We ran r²SCAN+rVV10 on TlGaTe2 [#140] and found that its volumetric mass density is 7.18 g cm⁻³, its energy relative to competing phases is -75 meV per atom and its crystal binding energy relative to isolated atoms is 3.04 eV/atom.

When KCoO2 [#122] is calculated with r²SCAN+U+rVV10, the volumetric mass density is 3.73 g cm⁻³ and the energy relative to competing phases is 23 meV per atom. As measured, KCoO2 (tetragonal, P4/nmm) has a density of 3.65 g/cm³ (powder, directly measured, not X-ray density).

When Ti2ZnAl3 [#65] is calculated with r2SCAN, the calculated electronic band gap is 0.00 eV.

When an Os8Al4Ge3Si6(010) slab [#9] is calculated with PBEsol, the workfunction is 4.73 eV.